Within PBE+U, BaMnInF7 (space group #15) is found to have an a of 9.931 Å, a unit cell dimension b of 9.953 Å, a lattice constant c of 7.860 Å and a β angle of the conventional unit cell of 127.9 °. Within PBE+U, Ba2ErNi4O8 (space group #65) is found to have an a of 3.975 Å, a unit cell dimension b of 26.85 Å and a lattice constant c of 3.880 Å. K2ReF4Cl2 (space group #123) was studied in PBE, where its a equals 4.330 Å, its lattice constant c equals 10.74 Å, its density equals 3.392 g/cm³ and its avg. NN distance rNN equals 2.488 Å. Within PBEsol, ZrTiNbN3 (space group Imm2) (-1.6% biaxial strain in the (001) plane) is found to have an a of 3.041 Å, a unit cell dimension b of 4.324 Å, a lattice constant c of 9.455 Å, a density of 7.320 g/cm³, an avg. NN distance rNN of 2.140 Å and a smallest first-neighbour distance of titanium of 2.094 Å. NiAs-type MoN ((11-20) biaxial strain, ε = -1.6%) was studied in PBEsol, where its a equals 2.807 Å, its lattice constant c equals 5.556 Å, its density equals 9.496 g/cm³, its avg. NN distance rNN equals 2.140 Å, its smallest first-neighbour distance of nitrogen equals 2.140 Å and its maximum distance from N to its first-shell neighbors equals 2.145 Å. Measurements on unstrained MoN (hexagonal) find a density of 9.2 g/cm³ (298 K). Within PBEsol, LuTaO4 (space group P-4m2) is found to have an a of 3.528 Å, a lattice constant c of 5.226 Å, a density of 10.72 g/cm³ and an avg. NN distance rNN of 2.067 Å. Measurements on LuTaO4 (phase not stated) find a density of 9.75 g/cm³. Within PBE, Zn5S2Se2Te (space group #160) is found to have an a of 4.037 Å, a lattice constant c of 49.59 Å, a density of 4.816 g/cm³, an avg. NN distance rNN of 2.428 Å, a smallest first-neighbour distance of sulfur of 2.341 Å and a maximum distance from S to its first-shell neighbors of 2.435 Å. Within PBE, Be5Fe2Al4 (space group C2/m) (+1.2% biaxial strain in the (001) plane) is found to have an a of 7.626 Å, a unit cell dimension b of 4.425 Å, a lattice constant c of 7.768 Å, a density of 3.464 g/cm³, an avg. NN distance rNN of 2.324 Å and a smallest first-neighbour distance of aluminum of 2.475 Å. LaFeTe3 (space group #221) was studied in PBE, where its a equals 5.210 Å, its density equals 6.780 g/cm³ and its avg. NN distance rNN equals 2.821 Å. RuNiGe2 (space group P21) (-0.8% biaxial strain in the (010) plane) was studied in PBEsol, where its a equals 4.658 Å, its unit cell dimension b equals 4.800 Å, its lattice constant c equals 4.697 Å, its density equals 9.645 g/cm³, its avg. NN distance rNN equals 2.412 Å and its smallest first-neighbour distance of ruthenium equals 2.422 Å. PtNiSi (space group P63/mmc) was studied in PBEsol, where its a equals 3.980 Å, its lattice constant c equals 5.421 Å, its density equals 12.59 g/cm³, its avg. NN distance rNN equals 2.421 Å, its smallest first-neighbour distance of nickel equals 2.298 Å and its maximum distance from Ni to its first-shell neighbors equals 2.298 Å. Within r2SCAN, YNbO4 (space group #65) (under 3 GPa) is found to have an a of 6.875 Å, a unit cell dimension b of 7.065 Å, a lattice constant c of 3.221 Å, a density of 5.217 g/cm³, an avg. NN distance rNN of 2.015 Å and a smallest first-neighbour distance of niobium of 1.931 Å. In the lab, YNbO4 (β-fergusonite, C2/c) at ambient pressure shows a density of 5.57 g/cm³ (calculated from cell).